Al₄CdSb₄S (No. 160), Al-site Fe, on the 3a site, fractional coordinates 0, 0, 0.39 | r2SCAN+rVV10 with HSE06 band edges | full width at half maximum of the emission band at 300 K for electron capture at charge 0: 0.21 eV
CuZn2InSe4 (I-42m), Mg on In's site | r2SCAN with HSE06 band edges (remark: further charges may be stable) | acceptor ionization energy (−1/0): 0.21 eV | acceptor level (−1/0) below E_c: 1.23 eV
Ge (Fd-3m), Ti migration by the interstitial mechanism, diamond-cubic, charge +1, unpaired electrons: 3 | r2SCAN | migration barrier for 3D diffusion: 1.24 eV
(101̄0)-oriented GeSi₃O₈ surface (No. 154), terminated by a half-occupied layer of Si over 2 O | r2SCAN | unoccupied surface-state position below the conduction band edge: 0.42 eV | isotropic part of the surface stress tensor (positive for tension): 3.9 N/m
Ca₂SrP₂ (No. 164), P-site O, optimal growth conditions for forming the defect | r2SCAN+rVV10 with HSE06 band edges | energy of defect formation with the Fermi level at the gap centre: 1.01 eV
(110)-oriented TaTe₄ surface (No. 124), terminated by Te over Te and Ta | r2SCAN+rVV10 | isotropic part of the surface stress tensor (positive for tension): -0.1 N/m
SrSiO3 (P212121), (001) surface, ending in O over Sr | r2SCAN | outward shift δz of outer O atoms with respect to mid-slab: -0.09 Å
rhombohedral YOF, Fe hopping between interstitial positions, 1+ charge state, unpaired electrons: 3 | r2SCAN | migration barrier in the (0 0 1) plane: 2.53 eV | upper bound on the 3D migration barrier: 3.27 eV